DFT results

crystal  case  functional  remark  E_m(As_Rh–V_Rh) along [-101] [eV]  E_m(As_Rh–V_Rh) along [1-21] [eV]
arsenic diffusion along the coincidence-site-lattice interface between rhodium (111) and titanium-terminated TiN(111)  domain-matched at 16:13 surface unit cells, 13.9° twist, TiN carrying strains of -0.4% and -0.4%  DFT (PBEsol)  the same calculation in r2SCAN missed its lab check; an idealized interface  1.93  1.93